Simulation summary

Q: What does HSE06 hybrid DFT give for missing O atom with S added, near the boundary of amorphous Al₂O₃ on amorphous InGaZnO₄ (0.7 Å into the amorphous InGaZnO4 from interface 2) (remark: one site in one model)?
A: The net magnetic moment (spin only) in charge state +4 is 0.00 μ_B, the minimum bond length at the S atom (S–O bond), charge state +4 is 1.521 Å and the intrinsic atomic orbital charge, S atom, q = +4 is 1.14 e.

Q: What does ωB97M(2)//PBE0-D3(BJ) give for the gas-phase reaction ReCp(CO)2(NCMe) → ReCp(CO)(NCMe) + CO (NCMe: acetonitrile) (remark: not checked against measurements; a ground state's spin is unsure)?
A: The bond dissociation enthalpy (BDE) at 298 K is 280.6 kJ/mol.

Q: What does HSE06 hybrid DFT give for the Ge_Sc defect in cubic scandium(III) oxide (Ia3̄) (on the 8a site with 6 O neighbours at a mean 2.12 Å) (remark: this method missed its lab check)?
A: The maximum stable charge state is 1 e and the lowest stable charge state is -1 e.

Task: estimate the RPBE//r2SCAN+rVV10 result for the reaction SiH4(g) + Cl* → H* + SiH3Cl(g) (exchange with a surface group; the two bonds swap partners) at a surface Ge atom on chlorine-covered germanium (001) 2×1 surface (2.56 nm² cell) (remark: not checked against measurements).
Answer: E_a (relative to the adsorbed state) 1.56 eV, apparent activation energy (TS relative to the separated reactants) 1.88 eV, reverse reaction barrier relative to the adsorbed product state 1.43 eV and effective energy barrier including the desorption step (largest climb from any state to any later state) 1.88 eV

Task: estimate the binary-encounter-Bethe (BEB) theory on Hartree-Fock orbitals with an ωB97M-V threshold result for gaseous MoCpMe2 (name: (cyclopentadienyl)dimethylmolybdenum) (remark: not checked against measurements; Hartree-Fock's electronic state may differ from DFT's; a ground state's spin is unsure).
Answer: total electron-impact ionization cross section at 50 eV 21.0 Å², total electron-impact ionization cross section at 70 eV 22.0 Å², total electron-impact ionization cross section at 100 eV 21.3 Å², total electron-impact ionization cross section at 200 eV 16.8 Å², total electron-impact ionization cross section at 500 eV 9.84 Å² and total electron-impact ionization cross section at 1000 eV 5.96 Å²

Task: estimate the GGA-PBEsol result for the band of the free N-H stretch of weakly hydrogen-bonded NH2 bonded to Hf and Si (one mode per cell) at the reacting site before the step N-HfCl3* + NH3 → N-HfCl2(NH2)* + HCl (earlier: HfCl4 binds at N-H and loses Cl as HCl) on (0001)-oriented β-Si₃N₄ with 6.0 NH₂ and 6.0 NH surface species per nm² (1.5 nm² cell).
Answer: mean bond distance of the stretching bonds 1.029 Å

Task: estimate the HSE06 hybrid DFT result for the Bi_P defect in zinc-blende indium(III) phosphide.
Answer: d_min(Bi–In), q = +1 2.77 Å, bismuth displacement from the lattice site in the +1 charge state 0.03 Å, d_min(Bi–In), q = 0 2.76 Å and bismuth displacement from the lattice site in the 0 charge state 0.00 Å

Task: estimate the r2SCAN+rVV10//rev-vdW-DF2 result for the reaction NbCp(CO)* → Nb(CO)* + (Cp)* on Si-terminated NbSi2(10-12) (remark: this method puts whole depositions too far uphill; the surface itself rearranges).
Answer: reaction energy E_rxn, non-interacting separate adsorbates 1.43 eV

Task: estimate the r2SCAN meta-GGA result for a free-standing 3.08 nm thick (111) film of Ag (Fm-3m) (13 atomic layers, 300 K, current along [10-1], by projection on atomic spheres).
Answer: fraction of the ballistic conductance carried by layer 7 from the top 7.7 %

Q: What does LAK + defect scattering theory give for the Si_Ni defect in nickel disilicide (Fm3̄m) (remark: not checked against measurements; the real crystal may never be dilute in its defects)?
A: The residual resistivity per atomic percent in the dilute limit is 16.8 μΩ cm per at.%.

Task: estimate the rev-vdW-DF2//r2SCAN+rVV10 result for the reaction La(HCOO)* + HCOOH(g) → La(HCOO)2* + H* (on O) at a top La atom (originally bonded to 6 O) on clean (0001) face of hexagonal-phase La₂O₃ (1.20 nm² cell) (remark: not checked against measurements).
Answer: ΔE of ligand uptake -1.93 eV

Q: What does HSE06 hybrid DFT give for a Si dangling bond with two C back-bonds and one N back-bond near the nitridated SiO2/4H-SiC(11-20) interface (0.6 Å into the 4H-SiC from interface 1, total charge 0, reaction: Si-H + H′2 → Si-H′ + HH′) (remark: one path at one site in one model; an end point may not be fully relaxed; this method missed its lab check)?
A: The activation energy of the reverse reaction is 1.80 eV.

Q: What does r2SCAN+rVV10 give for the reaction Si-H* + Si(OEt)4 → Si-Si(OEt)3* + EtOH (ligand exchange on a hydrogen-ended surface) on silicon (100)-(2×1) surface, dimer dangling bonds each saturated by one H (1.18 nm² cell) (remark: not checked against measurements)?
A: The adsorption energy before reaction (negative if bound) is -0.56 eV, the reaction energy ΔE, separated reactants → separated products is 0.74 eV, the reaction energy for the lowest-energy site found, between separated reactants and separated products is 0.66 eV, the E(adsorbed products) − E(separated reactants), before desorption is 0.38 eV and the desorption energy of the gaseous product is 0.35 eV.

Q: What does PBE0-D3(BJ) on r2SCAN+rVV10 geometries give for one H2O molecule in densified SiO₂ glass (at one cell's lowest site, centred 2.16 Å from the nearest atom of the undisturbed glass, closest contact H to O 1.71 Å) (remark: not checked against measurements; the glass is a bond-switching model)?
A: The ΔE_sol (free gas → dissolved state, negative if exothermic) is -0.49 eV.

Task: estimate the rev-vdW-DF2 result for subsurface H_i below the stepped Mo(321) surface (1.8 H atoms/nm², most stable site up to 2.15 Å deep) (remark: this method missed its lab check on pure metals).
Answer: energy change per hydrogen atom absorbed from H₂ gas (negative if energy is released) 0.58 eV and energy relative to adsorbed H 1.33 eV

Q: What does r2SCAN + transition-state theory give for oxygen vacancy in amorphous gallium–zinc oxide (Ga:Zn atomic ratio 1:5) (150-atom sample no. 4) (remark: a learned potential made the glass; not checked against measurements)?
A: The log10 of the defect diffusion coefficient in cm²/s for charge state +2 at 100 °C is -17.9, the log10 of the defect diffusion coefficient in cm²/s for charge state +2 at 200 °C is -14.3, the log10 of the defect diffusion coefficient in cm²/s for charge state +2 at 300 °C is -12.0 and the log10 of the defect diffusion coefficient in cm²/s for charge state +2 at 400 °C is -10.4.

Task: estimate the r2SCAN+rVV10 result for acetic acid adsorbed on 4H-SiC(0001), with one H on each top Si atom (coverage 1.02 per nm², intact) (remark: not checked against measurements).
Answer: binding energy to the surface (negative if bound) -0.23 eV

Q: What does r2SCAN + a Boltzmann size-effect model give for B2 RhAl (Pm-3m) ((110) top surface, current in that plane and perpendicular to [001], single crystal with fully diffuse surfaces) (remark: not checked against measurements; its bulk resistivity comes from a calculation that missed its lab check)?
A: The thin-film resistivity at 295 K and 5 nm thickness is 12.8 μΩ cm, the thin-film resistivity at 295 K and 10 nm thickness is 9.36 μΩ cm and the thin-film resistivity at 295 K and 20 nm thickness is 7.19 μΩ cm.

Task: estimate the RPBE at r2SCAN's lattice result for the (C_O + Si_Hf) complex in monoclinic hafnium dioxide (P2₁/c) (charge +4, at a 3-fold site of O, C1 symmetry, local vibrational mode: the highest of 3, mainly a stretch of O-C) (remark: its lab check passed, but had no case like this).
Answer: ω_harm 1489 cm-1

Task: estimate the transition-state theory on rev-vdW-DF2//r2SCAN+rVV10 result for the reaction Ru(chd)(CO)3 → Ru(chd)(CO)2* + CO* (Ru(chd)(CO)3 = tricarbonyl(1,3-cyclohexadiene)ruthenium) at a full inhibitor layer of butanethiol (bound by BuSH → C4H9S* + ½ H2; 5.7 per nm²), less one molecule per cell, on bare Ru(0001) (1.57 nm² cell, gas at 10 Pa) (remark: not checked against measurements; from a constrained structure, not a true saddle; other bonds change too; the inhibitors move aside, over an unknown barrier; the top may be a constrained point on the way into the layer; with estimated vibrations).
Answer: common logarithm of the forward reaction rate coefficient (per second, from the adsorbed state) at 250 °C -4.7

Task: estimate the HSE06 + Boltzmann transport with a constant mean free path result for rock-salt tin monophosphide (r2SCAN structure) (remark: not checked against measurements).
Answer: Δρ_⊥/ρ_0 (orbital, averaged over three axes, Bλ = 100 T·nm) 0.18 %, Δρ_⊥/ρ_0 (orbital, averaged over three axes, Bλ = 1000 T·nm) 7.7 %, relative resistivity change from orbital motion in a longitudinal magnetic field, averaged over three axes at Bℓ = 100 T nm 0.047 % and relative resistivity change from orbital motion in a longitudinal magnetic field, averaged over three axes at Bℓ = 1000 T nm 3.0 %

Q: What does HSE06 + Boltzmann transport with a constant mean free path give for ZnIr₅Mg₂B₂ (P4/mbm) (r2SCAN structure) (remark: the same calculation in r2SCAN missed its lab check; a component's sign depends on the scattering that is assumed; so anisotropic that a polycrystal's value can lie far from the mean)?
A: The weak-field ordinary Hall coefficient at 295 K with the magnetic field along the a axis is 2.50 ×10⁻¹⁰ m³/C, the ordinary Hall resistivity per unit field ρ_H/B at 295 K for weak B along c (negative for electron-like conduction) is -2.40 ×10⁻¹⁰ m³/C and the low-field ordinary Hall constant at 295 K, averaged over field directions (positive if hole-like) is 0.870 ×10⁻¹⁰ m³/C.

Q: What does r2SCAN+rVV10 give for TiO₂ in its rutile form ((101) film at -3% biaxial strain, space group P21/c) (remark: not checked against measurements)?
A: The relative contribution of O orbitals to the VB edge is 0.99 and the normalised weight w_Ti at the conduction band edge is 0.96.

Task: estimate the r2SCAN meta-GGA result for N at the Cu/TiN coincidence interface (Cu(111) ∥ TiN(111), N-terminated) (most stable interstitial site, one solute atom per 0.66 nm², matched at 4:3 surface cells, rotated by 30°, TiN strained by -2.4% and -2.4%) (remark: not checked against measurements; an idealized interface, with no sites tried inside the TiN).
Answer: segregation energy from interstitial solution in bulk copper (negative when the solute is bound) -0.04 eV